| Formula | Case | Functional | Remark | Result |
|---|---|---|---|---|
| Ge(110), with one H on each top Ge atom | etch step (*Ge)(*GeH)GeF2 + HF(g) + H2O(g) → (*Ge)GeF3 + *GeH2 + H2O(g) (HF breaking the Ge-Ge chain bond, with H2O as the proton's relay; once the site has reacted with 1 HF), 1.36 nm² cell | r2SCAN+rVV10 | - | lower bound for the imaginary wavenumber at the transition state 215 cm⁻¹ |
| clean Ru(0001) | reaction TiI4 → TiI3* + I*, supercell area of 1.01 nm² | r2SCAN+rVV10 | - | lower limit on the imaginary-mode wavenumber at the TS 20 cm⁻¹; zero-point energy correction to the transition-state energy relative to the separated reactants 0.00 eV |
| β-Si3N4(0001) surface with 6.0 NH2 groups and 6.0 NH groups per nm² | etch step (*N)2(*NH)SiH + HF(g) + H2O(g) → (*N)2(*NH)SiF + H2(g) + H2O(g) (HF replacing H, with H2O as the proton's relay), in-plane cell area of 1.50 nm² | r2SCAN+rVV10 | - | lower bound for the imaginary wavenumber at the transition state 581 cm⁻¹ |
| H-terminated Si(100)-(2×1) with one H per dimer atom | reaction Si-H* + AlMe2(OiPr) → Si-Me* + AlHMe(OiPr) (ligand's swap with surface hydrogen), simulation cell of area 1.18 nm² | r2SCAN+rVV10 | so low a frequency is only rough | imaginary wavenumber of the transition state (lower limit) 177 cm⁻¹ |
| H-terminated Si(001)-(2×1) | reaction Si3H8(g) + H* → SiH3* + Si2H6(g) (exchange with a surface group; the molecule's Si atom gives one of its own H atoms to the leaving group, and takes the surface's) at a surface Ge atom next to Ge, surface supercell of 2.36 nm² | r2SCAN+rVV10 | - | lower bound on ν‡ (imaginary mode, absolute value) 79 cm⁻¹ |
| amorphous SiO2 with 1.4 free OH per nm² | etch step (*O)3SiF + HF(g) + H2O(g) → (*O)2SiF2 + *OH + H2O(g) (HF breaking the Si-O back bond, with H2O as the proton's relay), at the Si that starts bonded to F at 1.58, O at 1.62, O at 1.64 and O at 1.66 Å, whose 1.66 Å bond breaks, 1.45 nm² cell | r2SCAN+rVV10 | one patch of a glass that a learned potential made; one site of one small amorphous model; the surface is metastable, as it has a lower form; so low a frequency is only rough | lower bound for the imaginary wavenumber at the transition state 121 cm⁻¹ |
| clean Pt(111) | reaction Mo(MeCp)(CO)2(NO) → Mo(MeCp)(CO)2* + NO* (Mo(MeCp)(CO)2(NO) = dicarbonyl(methylcyclopentadienyl)(nitrosyl)molybdenum), supercell area of 1.07 nm² | r2SCAN+rVV10 | its electronic state is in doubt | lower limit on the imaginary-mode wavenumber at the TS 62 cm⁻¹ |
| clean Ir(111) | reaction Cl* + AlMe2* → AlMe2Cl (ligand's removal by a reducing agent's fragment; following AlMe2Cl → AlMe2* + Cl*; the grafted Al is bonded to three Ir of the surface), surface supercell of 1.02 nm² | r2SCAN+rVV10 | - | lower bound on ν‡ (imaginary mode, absolute value) 99 cm⁻¹ |
| OH- and H-covered (10-10) face of GaN (one OH on each topmost gallium, one H on each topmost nitrogen) | etch step *Ga + *OH + HBr(g) → *Ga-Br + H2O(g) (HBr turning OH into H2O), in-plane cell area of 0.99 nm² | r2SCAN+rVV10 | the saddle covers only a later part of the step; so low a frequency is only rough | lower bound for the imaginary wavenumber at the transition state 73 cm⁻¹ |
| hydroxylated m-ZrO2(-111) with 4.5 bridging OH/nm² | reaction Mo(PhEt)2 → Mo(PhEt)* + PhEt (Mo(PhEt)2 = bis(ethylbenzene)molybdenum), supercell area of 1.33 nm² | r2SCAN+rVV10 | - | lower limit on the imaginary-mode wavenumber at the TS 40 cm⁻¹; zero-point energy correction to the transition-state energy relative to the separated reactants -0.02 eV |
| fully strained Si0.75Ge0.25(001)-(2×1) on the Si lattice, H-covered, in-plane strain −1.0% | reaction Si2H6(g) + H* → SiH3* + SiH4(g) (exchange with a surface group; the molecule's Si atom gives one of its own H atoms to the leaving group, and takes the surface's) at a surface Si atom, surface supercell of 2.36 nm² | r2SCAN+rVV10 | one random arrangement of the alloy | lower bound on ν‡ (imaginary mode, absolute value) 39 cm⁻¹ |
| amorphous Si2N2O surface with 1.7 NH2/nm², 3.4 OH/nm² and 3.4 NH/nm² | etch step (*NH)2(*O)Si(OH) + HF(g) + HF(g) → (*NH)2(*O)SiF + HF(g) + H2O(g) (HF replacing OH, with a second HF as the proton's relay), site: Si, initial bonds: O 1.62 Å, O 1.66 Å, N 1.70 Å, N 1.73 Å, bond broken: 1.62 Å, cell area: 1.18 nm² | r2SCAN+rVV10 | one patch of a glass that a learned potential made; one site of one small amorphous model; the saddle covers only a later part of the step; the surface is metastable, as it has a lower form; so low a frequency is only rough | lower bound for the imaginary wavenumber at the transition state 136 cm⁻¹ |